| formula | system | functional | interatomic distance from iridium to the chlorine atom of the leaving ligand in the reactant [Å] | total Wiberg-Mayer bond order to the leaving ligand | relaxed force constant (1/compliance constant) of the scissile bond [N/m] | QTAIM charge of the leaving ligand in the reactant [e] | non-ZPE-corrected dissociation energy to fragments in their unrelaxed geometries [kJ mol⁻¹] |
|---|---|---|---|---|---|---|---|
| gas-phase reaction IrCl(cod) → Ir(cod) + Cl | cod: 1,5-cyclooctadiene | PBE0-D3(BJ) | 2.269 | 0.57 | 218 | -0.57 | 480 |